Calculated properties

According to DFT (LDA), In₂SbSe (space group P4/mmm) (remark: doubtful: it includes the strain energy of another functional's geometry) has a formation energy of -0.27 eV/atom.